First-principles data

Zr4AuAg in P4/mmm, (110) surface, 6.9 Å film
functional: PBEsol
surface energy: 1.87 J/m2

ordered LaSe0.5S0.5Te2 in Amm2
functional: r²SCAN+D3(BJ)
calculated band gap: 0.00 eV

AlNiRh2(110) surface in Fm-3m, film 10.4 angstroms in thickness
functional: HISS
calculated band gap: 0.00 eV

Be17Zr2 in R-3m, neutral Be vacancy (10-fold site), 38-atom cell
functional: r²SCAN+SOC
density of states within about 0.4 eV of the Fermi level: 0.175 states/eV per atom

Co2Pt2Ni3 in I4/mmm
functional: PET-OMat-S (machine-learned potential)
shear modulus (Hill average): 83.03 GPa
Young's modulus (Hill average): 220.1 GPa
elastic constant C11: 368.6 GPa
elastic constant C12: 114.4 GPa
elastic constant C13: 173.2 GPa
elastic constant C33: 246.0 GPa

InS, two-dimensional (2D) nanosheet
functional: PBEsol
ionization energy: 6.42 eV

MgBaH4(110) surface in Cmcm, film 7.9 angstroms in thickness
functional: r²SCAN
electron affinity: 0.80 eV

Pb2K3Cl8 in P-1
functional: MS1
density of states within about 0.4 eV of the Fermi level: 0.283 states/eV per atom